compound  symmetry  system  method  remark  result
clean InAs(110)  -  etch step *AsH2 + *AsH → *As + AsH3(g) (AsH3 forming from AsH2 and a neighbouring AsH; once the site has reacted with 3 HBr), simulation cell with a 1.57 nm² cross-section parallel to the surface  rev-vdW-DF2//r2SCAN+rVV10  not checked against measurements; a better way to the gas may need less; includes a rearrangement after desorption  E_des of the gaseous product -0.23 eV
adsorbed niobium cluster of 6 atoms on clean GaN(101̄0)  -  most stable configuration found, no reaction with the surface  rev-vdW-DF2  the same calculation in r2SCAN+rVV10 missed its lab check; a larger cell may hold a lower, longer shape; rests on an intact structure that is metastable against reacting with the surface; the program warned about an electronic state; the flat form isn't level  Eb = (E_slab + n E_atom − E_cluster/slab)/n 5.96 eV
hexagonal La2O3  P-3m1  Ge on La's site next to interstitial O, charge +2, spin 1/2, about C1 symmetry, nucleus: O with 1 O at 1.32 Å and 5 La at 2.61 to 3.20 Å, 1.32 Å from the atom with the most spin  DD-PBE0 on HSE06 geometries  -  isotropic part of the ¹⁷O hyperfine tensor -31.2 MHz; anisotropic ¹⁷O hyperfine coupling constant b (A∥ = a + 2b) -65.4 MHz; ¹⁷O quadrupole coupling constant -14.1 MHz; N↑ − N↓ in the atom's Voronoi cell 0.363 electrons
the second intermediate in the aqueous cleavage of the Ge-O bond of Ge(OH)3-OGe(OH)3 (a cluster model of GeO2) by H3PO4  -  6 further explicit waters, etchant at 1 mol/L, associative path; at this point: adduct  B3LYP-D4/C-PCM  -  length of the Ge–O bond to the leaving group 2.029 angstrom
C dangling bond back-bonded to three C atoms near the SiO₂/diamond(111) interface  -  0.7 Å into the diamond from interface 1, total charge +1, reaction: C-H + H on an anion → bare C + H2  HSE06 + transition-state theory with a kT/h prefactor  one path at one site in one model; not checked against measurements  log10 of the forward rate constant (s⁻¹) from the ZPE-corrected barrier at 125 °C -26.3; log10 of the forward rate constant (s⁻¹) from the ZPE-corrected barrier at 400 °C -10.1; common logarithm of the zero-point-corrected back-reaction rate in s⁻¹ at 125 °C 8.5; common logarithm of the zero-point-corrected back-reaction rate in s⁻¹ at 400 °C 10.6
interstitial H near the interface of HfSiO4 on Si(001)  -  3.7 Å into the Si from interface 1, the upper (001) face of Si against HfSiO4, bonded to 2 Si at charge +1, bonded to 1 Si at charge -1  TASK  one site in one model; its depth differs with its charge; the same calculation in HSE06 missed its lab check  thermodynamic transition level ε(+1/-1) relative to the Si valence band maximum 0.16 eV
amorphous form of In₂O₃  -  O atom (bonded to 4 In at 2.11 to 2.16 Å), undefected host, quenched structure no. 6  HSE06 on r2SCAN geometries  such values missed their lab check; a learned potential made the glass  ¹⁷O quadrupole coupling constant (C_Q) 3.65 MHz
c-boron nitride  -  Si–C defect pair (Si_B–C_N), q = 0  r2SCAN meta-GGA  -  avg. Bader charge (3 B sites, 2.0 Å from defect center) 2.12 e; avg. Bader charge (3 N sites, 2.1 Å from defect center) -2.26 e; avg. Bader charge (5 N sites, 2.7 Å from defect center) -2.19 e; avg. Bader charge (3 N sites, 3.2 Å from defect center) -2.20 e; avg. Bader charge (2 B sites, 3.3 Å from defect center) 2.20 e
interstitial H near the GeO₂/Ge(001) interface  -  distance to interface 1 = 0.3 Å, in a-GeO₂, CN(O) = 1 at q = +1, CN(Ge) = 1 at q = -1  HSE06 hybrid DFT  one site in one model  spin-only total magnetic moment of the supercell, charge state +1 0.00 Bohr magnetons; H–O bond length, the shortest bond of the H atom, in charge state +1 0.985 angstrom; IAO charge on the hydrogen atom (q = +1) 0.40 e
clean InP(110)  -  surface In atom (bonded to 3 P, and to C of the adsorbate; level with the adsorbate-free surface's top heavy atom) beside the adsorbed product of the step AlMe3 → AlMe2* + Me*, θ = 0.68 nm⁻²  HSE06 ΔSCF on r2SCAN+rVV10 geometries  its lab check passed, but had no case like this; the product may have lower forms  ΔEB(In 3d5/2) relative to the substrate line -0.31 eV
Si(100)-(2×1):H with one H on each dimer atom  -  etch step (*Si)2(*SiH)SiF + HF(g) + H2O(g) → (*Si)2SiF2 + *SiH2 + H2O(g) (HF breaking the Si-Si dimer bond, with H2O as the proton's relay), simulation cell with a 1.18 nm² cross-section parallel to the surface  transition-state theory on ωB97M-V//r2SCAN+rVV10  r2SCAN+rVV10 missed its lab check on barriers  log10 k (k in s⁻¹) at 25 °C, starting from the adsorbed state -8.0; log10 k (k in s⁻¹) at 250 °C, starting from the adsorbed state 0.3
baddeleyite (zirconia)  -  As substituting for Zr (As_Zr), spin-polarized, total moment 0 μB at charge state +1 and 1 μB at charge state 0  HSE06 hybrid DFT  one charge is never the lowest (negative U)  mass-weighted displacement ΔQ between charge states +1 and 0 4.91 amu^½ Å; peak atomic displacement for the +1/0 charge-state pair 0.60 angstrom
GaAs(110), with one OH on each top Ga and one H on each top As  -  reaction O-H* + WF6 → O-WF5* + HF (first ligand exchange), 1.35 nm² cell  rev-vdW-DF2//r2SCAN+rVV10  r2SCAN+rVV10 missed its lab check on barriers  surface reaction barrier from the adsorbed reactant, E_act 0.91 eV; ETS relative to separated reactants 0.05 eV; reverse activation barrier measured from the adsorbed final state 1.43 eV; overall activation energy, largest rise from any state to a later one, with desorption included 0.91 eV
o-hafnium oxide  Pca2₁  H–Ti defect pair (Hᵢ–Ti_Hf), charge +2, spin 1/2, about C1 symmetry, nucleus: O with 1 Ti at 2.07 Å, 2 Hf at 2.16 to 2.31 Å and 1 O at 2.23 Å, with the most spin  HSE06 hybrid DFT  the electron may be partly the host's own  ¹⁷O A-tensor eigenvalue of smallest magnitude 21.4 MHz; oxygen-17 hyperfine interaction tensor eigenvalue with the middle absolute value 23.2 MHz; ¹⁷O principal hyperfine coupling constant (largest in magnitude) -229 MHz; core correction A1c to the ¹⁷O Fermi-contact hyperfine coupling 72.9 MHz
fluorinated cubic bixbyite Y₂O₃(111) (initial bridging F density 3.1 nm⁻²) at an adsorbed HF coverage of 0.5 nm⁻²  -  simulation cell with a 1.94 nm² cross-section parallel to the surface  r2SCAN+rVV10  from a provisional projection  mean ICOHP of the intact O–Y back bonds before modification, for surface O bonded to 1 H of the added atoms -4.39 eV; ICOHP_avg,after of retained O–Y back bonds for surface O coordinated by 1 added H -2.54 eV
amorphous In-Ga-Zn oxide (In:Ga:Zn = 4:1:1)  -  O atom (bonded to 2 In, 1 Ga and 1 Zn; 2.97 Å from the defect) at an O vacancy with one H 3.2 Å away (charge -1; as H on metal; the missing O was bonded to 2 In, 1 Ga and 1 Zn; the metals nearest to the vacant site are Ga at 1.5 Å, In at 1.9 Å, In at 2.1 Å, Ga at 3.7 Å and In at 3.8 Å)  LAK on r2SCAN geometries  such values missed their lab check; a learned potential made the glass; it may ionize in a larger cell; metals trap two of the electrons, and in HSE06 such forms are almost never as stable as charge +1; includes a lasting rearrangement of the glass  ¹⁷O quadrupole coupling constant (C_Q) -2.42 MHz